DFT results

compound, symmetry, system, method, remark, conduction-band effective mass [m₀]
Al2 S4 Te1, C2/m, -, r2SCAN+D3(BJ), -, 0.43
Mg1 Mn3 Te4, P-43m, -, DFT-PBEsol, not the ground state; doubtful: the gap is so narrow that the bands may be inverted, 3.09
Cl6 Fr2 In1 K1, Fm-3m, -, SCAN, -, 0.53
scheelite-type CaMoO4, I41/a, +1.6% biaxial strain in the (100) plane, hybrid DFT (HSE06), -, 2.26
stibnite Sb2S3, Pnma, +0.75% biaxial strain in the (100) plane, rev-vdW-DF2, -, 0.45
C1 Na1 O5 Pu1, P6_3/mmc, -, DFT (r2SCAN), doubtful, 4.87
C6Al2Cl10N2S4, P-1, -, HISS, doubtful, 3.03
Cd1 Cl6 Sn1, R-3, -, mBEEF, -, 0.57
O12 W1 Y6, R-3, -, TASK, doubtful, 7.58
Br2 Cs1 F4 Rb1, R-3m, -, DFT (r2SCAN), -, 1.65
Hf1 Lu2 O6 Sr1, R-3, -, hybrid DFT (HSE06), -, 0.44
O8 Sr3 V2, R-3m, -1.5% uniaxial strain along [1-100], DFT (r2SCAN), doubtful, 2.18
Ag1 Au1 K2 Te2, C2/m, -, hybrid DFT (HSE06), -, 0.41
C2H7N3Se2, P-1, -, HSE06+D3, -, 1.68
As1 Ga4 P1 Sb2, I-42m, -, DFT-PBEsol, doubtful: the gap is so narrow that the bands may be inverted, 0.02
O1 Sn1, Pmn2_1, +2.25% shear strain between [100] and [001], r2SCAN+D3(BJ), -, 0.35